Calculated properties

We ran LDA on a stack of α-In2Se3-type Ga2Se3 (fourfold side up), α-In2Se3-type Ga2Se3 (fourfold side down) and α-In2Se3-type Ga2Se3 (fourfold side down) (bottom to top) in AcBbA BcCaB CaAbC stacking (sites lettered from the bottom, anions in capitals) (remark: not checked against measurements; rough, as the gap is nearly or fully closed) and found that its spacing between the facing atomic planes of layers 1 and 2 (from the bottom) is 3.098 Å and its spacing between the facing atomic planes of layers 2 and 3 (from the bottom) is 2.988 Å. We ran LDA on a 3-layer stack of MoSi2N4 in AbBcBbA BcCaCcB CbBaBbC stacking (sites lettered from the bottom, anions in capitals) (remark: not checked against measurements) and found that its spacing between the facing atomic planes of layers 1 and 2 (from the bottom) is 3.000 Å and its spacing between the facing atomic planes of layers 2 and 3 (from the bottom) is 2.855 Å. When few-layer WS2 (N = 6, stacking order AbA BcB AbA BcB AbA BcB) (sites lettered from the bottom, anions in capitals) is calculated with r²SCAN+rVV10, the spacing between the facing atomic planes of layers 1 and 2 (from the bottom) is 3.132 Å, the spacing between the facing atomic planes of layers 2 and 3 (from the bottom) is 3.120 Å, the spacing between the facing atomic planes of layers 3 and 4 (from the bottom) is 3.119 Å, the spacing between the facing atomic planes of layers 4 and 5 (from the bottom) is 3.120 Å and the spacing between the facing atomic planes of layers 5 and 6 (from the bottom) is 3.132 Å. We ran optB86b-vdW on a 5-layer stack of WSe2 in AbA BcB AbA BaB CbC stacking (sites lettered from the bottom, anions in capitals) (remark: not checked against measurements) and found that its spacing between the facing atomic planes of layers 1 and 2 (from the bottom) is 3.197 Å, its spacing between the facing atomic planes of layers 2 and 3 (from the bottom) is 3.198 Å, its spacing between the facing atomic planes of layers 3 and 4 (from the bottom) is 3.188 Å and its spacing between the facing atomic planes of layers 4 and 5 (from the bottom) is 3.198 Å.